First-principles data

AuNiV [Imm2] / DFT (PBE) / density of states at the Fermi level: 0.788 states/eV per atom / mean Fermi velocity: 3.033 10⁵ m/s
ordered Sn0.5Ge0.5Te [Pmn2_1], at 4 GPa / DFT (PBEsol) / density of states at the Fermi level: 0.075 states/eV per atom
PdPtCu6 [Fm-3m] / RPBE / density of states at the Fermi level: 0.413 states/eV per atom
Cu5NiSn2 [Amm2], at 10 GPa / DFT (LDA) / density of states at the Fermi level: 0.367 states/eV per atom
Cu3Pd [Pm-3m], on the lattice of AuCu3 / DFT (PBE) (remark: doubtful) / density of states at the Fermi level: 0.453 states/eV per atom / mean Fermi velocity: 6.102 10⁵ m/s
α-Ti [P6_3/mmc] / DFT (PBEsol) / density of states at the Fermi level: 0.963 states/eV per atom / energy relative to the P6/mmm structure: 13.58 meV/atom
PtPdGeSi [Pm], at 5 GPa / DFT (PBEsol) / density of states at the Fermi level: 0.253 states/eV per atom
WLiO2 [R-3m] / DFT (PBEsol) / density of states at the Fermi level: 0.191 states/eV per atom
Ta [Fm-3m] / rSCAN / density of states at the Fermi level: 1.087 states/eV per atom / mean Fermi velocity: 5.979 10⁵ m/s
ordered Ta0.5Nb0.5C [P-6m2], at 3 GPa / DFT (PBE) / density of states at the Fermi level: 0.366 states/eV per atom / mean Fermi velocity: 5.397 10⁵ m/s
ZrHfN [Cmmm], -1.6% biaxial strain in the (100) plane / r2SCAN+rVV10 / density of states at the Fermi level: 0.404 states/eV per atom
Ta2CuP3F3 [Cm] / r2SCAN+rVV10 (remark: doubtful) / density of states at the Fermi level: 0.333 states/eV per atom
NbFeSe4 [Cm], +1% biaxial strain in the (100) plane, other dimensions held / PBE+rVV10L / density of states at the Fermi level: 0.322 states/eV per atom
NiCoWMn [Fmmm], +1.5% biaxial strain in the (001) plane / DFT (PBE) / density of states at the Fermi level: 1.254 states/eV per atom
InTlAsBr [Fmmm], -1% biaxial strain in the (100) plane / rVV10 / density of states at the Fermi level: 0.258 states/eV per atom
L11 CuNi, at 4 GPa / rev-vdW-DF2 / density of states at the Fermi level: 0.744 states/eV per atom / mean Fermi velocity: 4.022 10⁵ m/s
CuMgSe2 [P3m1], +4.5% shear strain between [11-20] and [0001] / DFT (r2SCAN) / density of states at the Fermi level: 0.598 states/eV per atom / mean Fermi velocity: 3.264 10⁵ m/s
VO2(R) / DFT (PBEsol) / density of states at the Fermi level: 0.486 states/eV per atom / spin polarisation near the Fermi level: 99.93 % / largest spin moment on one atom: 1.187 μB
Ba2CuS3 [P-6], on the lattice of Ba2CuSe3 / PBE+D3(BJ) / density of states at the Fermi level: 0.508 states/eV per atom / spin polarisation near the Fermi level: -99.99 % / largest spin moment on one atom: 0.326 μB
AuCdSb [P4/nmm], at 2 GPa / vdW-DF-cx / density of states at the Fermi level: 0.257 states/eV per atom
TaTi [Cmmm], +0.5% biaxial strain in the (010) plane / DFT (PBEsol) / density of states at the Fermi level: 1.779 states/eV per atom / mean Fermi velocity: 3.553 10⁵ m/s / energy relative to the unstrained cell: 0.435 meV/atom / mean in-plane stress, positive in tension: 0.945 GPa
Pt / BLYP / density of states at the Fermi level: 2.295 states/eV per atom / mean Fermi velocity: 3.558 10⁵ m/s
ordered AlP0.5As0.5 [R-3m] / DFT (LDA) / density of states at the Fermi level: 0.319 states/eV per atom
Fe3NiN [Pm-3m], at 6 GPa / RPBE (remark: doubtful) / density of states at the Fermi level: 1.328 states/eV per atom